Computed values

With SevenNet-l3i5 (machine-learned potential), we obtain for Gd₂NBi (space group P4/nmm) a lowest ω_opt(Γ) (< 0 if imaginary) of 34.70 cm⁻¹.
Calculations on Lu₂TaN₃O (space group Immm) with PBEsol yield a lowest ω_opt(Γ) (< 0 if imaginary) of -352.1 cm⁻¹.
Calculations on Cs₂Rb₂Au₂PAs (space group Pm) with PET-OMat-S (machine-learned potential) yield a lowest ω_opt(Γ) (< 0 if imaginary) of 10.38 cm⁻¹.
With MEAM (force field), we obtain for MnCo₄Ni₄ (space group I4/mmm) a lowest ω_opt(Γ) (< 0 if imaginary) of 179.1 cm⁻¹.
Calculations on MgSc₂Fe (space group P4/mmm) (-1% biaxial strain parallel to (001)) with HSE06 yield a lowest ω_opt(Γ) (< 0 if imaginary) of 163.8 cm⁻¹.
Calculations on C₁₂H₁₆NiO₂S₈ (space group P-1) (2 GPa) with rVV10 yield a lowest ω_opt(Γ) (< 0 if imaginary) of 58.92 cm⁻¹.
With rigid-ion Morse (force field), we obtain for Al2Ti2O7 (space group Fd-3m) a lowest ω_opt(Γ) (< 0 if imaginary) of -195.2 cm⁻¹.
Calculations on CdNbO3 (space group R-3) with MACE-MPA-0 (machine-learned potential) yield a lowest ω_opt(Γ) (< 0 if imaginary) of 57.53 cm⁻¹.
With SevenNet-0 (machine-learned potential), we obtain for Zr4C3O (space group R-3m) a lowest ω_opt(Γ) (< 0 if imaginary) of 92.96 cm⁻¹.
Calculations on KRbCd2Sb2Cl12 (space group C2) with PET-OMat-S (machine-learned potential) yield a lowest ω_opt(Γ) (< 0 if imaginary) of 17.78 cm⁻¹.
With EAM (force field), we obtain for CoNi₄Au₃ (space group Cmmm) a lowest ω_opt(Γ) (< 0 if imaginary) of 60.72 cm⁻¹.
With MACE-MPA-0 (machine-learned potential), we obtain for Gd₆UO₁₂ (space group R-3) a lowest ω_opt(Γ) (< 0 if imaginary) of 80.62 cm⁻¹.
Calculations on HgClI (space group P2₁/m) with rev-vdW-DF2 yield a lowest ω_opt(Γ) (< 0 if imaginary) of 26.97 cm⁻¹.
Calculations on Zn₂Si (space group Fm-3m) with PET-OMAD-S (machine-learned potential) yield a lowest ω_opt(Γ) (< 0 if imaginary) of 132.8 cm⁻¹.
Calculations on Sr₂Co₃O₅ (space group Immm) with MACE-MPA-0 (machine-learned potential) yield a lowest ω_opt(Γ) (< 0 if imaginary) of 69.41 cm⁻¹.
With PBEsol, we obtain for PaAsTe (space group P4/nmm) a lowest ω_opt(Γ) (< 0 if imaginary) of 55.12 cm⁻¹.
Calculations on Na₃TaS₄ (space group I-42m) with MACE-MPA-0 (machine-learned potential) yield a lowest ω_opt(Γ) (< 0 if imaginary) of 62.00 cm⁻¹.
Calculations on C₄H₇I₂NS₂ (space group Cc) (+2.4% uniaxial strain parallel to [010]) with r²SCAN yield a lowest ω_opt(Γ) (< 0 if imaginary) of 24.03 cm⁻¹, a relative permittivity εr (electronic contribution, averaged over directions) of 3.567 and a polarization-averaged long-wavelength refractive index of 1.889.
With rVV10, we obtain for C4H3N3 (space group Pc) (at 3 GPa) a lowest ω_opt(Γ) (< 0 if imaginary) of 78.58 cm⁻¹.
With SevenNet-l3i5 (machine-learned potential), we obtain for Ba₂CuO₂F₂ (space group I4/mmm) a lowest ω_opt(Γ) (< 0 if imaginary) of 81.65 cm⁻¹.
With PET-OMat-S (machine-learned potential), we obtain for AgPd₅AlGa (space group I4mm) a lowest ω_opt(Γ) (< 0 if imaginary) of 97.35 cm⁻¹.
Calculations on CaLaIn₄ (space group F-43m) with HSE06 yield a lowest ω_opt(Γ) (< 0 if imaginary) of 41.85 cm⁻¹.
Calculations on C2H10N2O5 (space group P21212) (at 4 GPa) with HSE06+D3(BJ) yield a lowest ω_opt(Γ) (< 0 if imaginary) of 72.58 cm⁻¹.
Calculations on rorisite (CaFCl) (space group P4/nmm) (+1.2% biaxial strain parallel to (001)) with PBEsol yield a lowest ω_opt(Γ) (< 0 if imaginary) of 130.7 cm⁻¹.
Calculations on BaPrAlO₄ (space group I4mm) with SevenNet-l3i5 (machine-learned potential) (remark: doubtful: it relaxed to a cell whose proportions differ from the given one's by over 8%) yield a lowest ω_opt(Γ) (< 0 if imaginary) of 99.21 cm⁻¹.
With r²SCAN, we obtain for BaPtSi₃ (space group I4mm) (-3% biaxial strain parallel to (001)) a lowest ω_opt(Γ) (< 0 if imaginary) of 122.2 cm⁻¹.
With PET-OMat-S (machine-learned potential), we obtain for TaZn (space group P4/nmm) a lowest ω_opt(Γ) (< 0 if imaginary) of 113.3 cm⁻¹.
Calculations on Sc5Bi4Se (space group I4/m) with PET-OMAD-S (machine-learned potential) yield a lowest ω_opt(Γ) (< 0 if imaginary) of 44.53 cm⁻¹.
Calculations on CdHgSSe (space group P3m1) (-2.4% (0001) biaxial strain, out-of-plane dimension fixed) with Stillinger-Weber (force field) yield a lowest ω_opt(Γ) (< 0 if imaginary) of 68.45 cm⁻¹.
Calculations on Ti₄MoRu₃ (space group P4/mmm) with PET-OMat-S (machine-learned potential) yield a lowest ω_opt(Γ) (< 0 if imaginary) of 72.28 cm⁻¹.
With SevenNet-0 (machine-learned potential), we obtain for W₂Ru₇Ir (space group P3m1) a lowest ω_opt(Γ) (< 0 if imaginary) of 21.23 cm⁻¹.
Calculations on MnZnF4 (space group C2/c) with PET-OMat-S (machine-learned potential) yield a lowest ω_opt(Γ) (< 0 if imaginary) of -46.81 cm⁻¹.